Hf1 Ni2 Si2 [I4/mmm, no. 139], (100) surface orientation, in-plane transport direction orthogonal to [010], no grain boundaries, purely diffuse surface scattering
functional: r2SCAN + a Boltzmann size-effect model
remark: not checked against measurements; its bulk resistivity comes from a calculation that missed its lab check
resistivity of a 5 nm wide square wire at 295 K: 21.0 uOhm cm
resistivity of a 10 nm wide square wire at 295 K: 14.5 uOhm cm
resistivity of a 20 nm wide square wire at 295 K: 11.2 uOhm cm

low-density a-InGaZnO4 model with ρ = 4.75 g·cm⁻³, O atom (bonded to 1 In, 1 Ga and 2 Zn; 3.18 Å from the defect) at an O vacancy holding one H (charge -1; as H on metal; the missing O was bonded to 1 In, 1 Ga and 2 Zn; nearest metals Zn at 1.7 Å, Ga at 2.0 Å, Zn at 2.3 Å, In at 2.5 Å and Zn at 3.2 Å)
functional: DFT-r2SCAN
remark: not checked against measurements; a learned potential made the glass; it may ionize in a larger cell; metals trap two of the electrons, and in HSE06 such forms are almost never as stable as charge +1; without the cell's charged background, about 0.2 eV higher per unit of positive charge; with the core hole its sign may differ
O 1s BE shift (initial state only) vs. mean O BE of the defect-free film: -0.12 eV
initial-state O 1s core-level binding energy shift relative to the same atom in the defect-free structure: -0.45 eV

pristine RuAl (110) facet, C atom (bonded to 2 H and 2 C; C-C 1.48 to 1.52 Å) of intact adsorbed Ru(EtCp)2, adsorbed at a surface density of 1.00 × 10¹⁴ per cm²
functional: r2SCAN on r2SCAN+rVV10 geometries
remark: partly dissociated, with a bond stretched by over 18%; at best metastable, as a reacted form is lower
initial-state Bader charge of C (no core hole): 0.04 e
Bader atomic charge q(C) in the core-hole final state, hole charge counted: -1.08 e
change in adsorbate Bader electron population from the ground state to the core-hole state (overestimates electron transfer): 0.69

the gas-phase reaction Si(OMe)3(acac) → Si(OMe)3 + acac, acac: acetylacetonato
functional: PBE0-D3(BJ)
d_min(Si-O) to the leaving ligand in the reactant: 1.749 Å
maximum Si–O bond distance to the dissociating ligand in the undissociated reactant: 1.936 Å
sum of Wiberg-Mayer bond orders to the leaving ligand: 0.93
net Bader charge on the leaving group in the reactant: -0.83 e
De (frozen fragment geometries): 515 kJ mol⁻¹

diamond cubic Si [Fd-3m, no. 227], substitutional Pb dopant, defect conc. 1E20/cm³, charge 0
functional: HSE06 (partly with r2SCAN force constants) + T-matrix and Boltzmann transport
remark: the same calculation in r2SCAN missed its lab check
average phonon-defect relaxation rate 1/τ at 1 THz, force-constant change only: 0.011 ns⁻¹
average phonon-defect relaxation rate 1/τ at 1.5 THz, force-constant change only: 0.058 ns⁻¹
average phonon-defect relaxation rate 1/τ at 2 THz, force-constant change only: 0.22 ns⁻¹
average phonon-defect relaxation rate 1/τ at 3 THz, force-constant change only: 3.6 ns⁻¹
average phonon-defect relaxation rate 1/τ at 4 THz, force-constant change only: 61 ns⁻¹
average phonon-defect relaxation rate 1/τ at 6 THz, force-constant change only: 36 ns⁻¹

monoclinic Ga2O3, complex formed by H at an interstitial site and the Ga vacancy, charge -2, at a 4-fold site of Ga, 4-fold site of Ga and a 4-fold site of Ga, C1 symmetry, local vibrational mode: the 2nd highest of 2, a bend or wag of H across its bond to O
functional: HSE06 at r2SCAN's lattice
ν_harm: 935 1/cm

monoclinic HfO2(010) sandwiched between TiN(001) electrodes with an excess of 7.5 O atoms/nm², O atom (bonded to 1 Ti at 1.78 Å and 1 Hf at 1.96 Å with an angle of 127°; 1.6 Å into the monoclinic HfO2(010) from the electrode's outer plane) in a stack
functional: LAK ΔSCF on r2SCAN geometries
remark: atoms' shifts narrowly missed their lab check; one small model of the interface; the oxide's binding energies are probably too high
EB(O 1s) relative to EF, calibrated to one measured peak: 529.40 eV

gas-phase dissociative ionization e⁻ + CpH → Cp⁺ + H + 2 e⁻, parent molecule: cyclopentadiene
functional: CCSD(T)//ωB97X-D3(BJ)
thermochemical onset at 0 K: 11.88 eV